We ran rev-vdW-DF2 on an ordered monolayer of the thiol C11H25NS (R-SH → RS* + H*, R = 11-aminoundecyl, H* on a surface anion) on bare m-HfO2(-111) surface (2.29 molecules per nm², 1 per cell) (remark: this kind of calculation missed its lab check; such changes were mostly too negative) and found that its ΔΦ (vacuum level shift, no band bending) is -1.52 eV.
We ran BEEF-vdW on rev-vdW-DF2 geometries on an ordered monolayer of the aminosilane C15H35NSi (O-H* + R-SiMe2(NMe2) → O-SiMe2R* + HNMe2, R = undecyl) on hydroxyl-covered (0001) plane of α-phase Al2O3 with 15.3 × 10¹⁴ bridging OH groups per cm² (3.41 molecules per nm², 2 per cell) (remark: this kind of calculation missed its lab check; such changes were mostly too negative) and found that its ΔΦ (vacuum level shift, no band bending) is 0.48 eV.
We ran rev-vdW-DF2 on an ordered monolayer of the thiol C11H25NS (R-SH → RS* + ½ H2, R = 11-aminoundecyl) on clean Cu(111) single-crystal surface (3.64 molecules per nm², 1 per cell) (remark: this kind of calculation missed its lab check; without the metal adatoms that real thiolates bind; such changes were mostly too negative) and found that its work function change upon coating is -0.35 eV.
When an ordered monolayer of the alcohol C4H10O (R-OH → RO* + ½ H2, R = butyl) on bare Ru(0001) (4.54 molecules per nm², 2 per cell) is calculated with optB88-vdW on rev-vdW-DF2 geometries (remark: this kind of calculation missed its lab check; such changes were mostly too negative; noisy by about 0.05 eV), the work function change upon coating is -1.74 eV.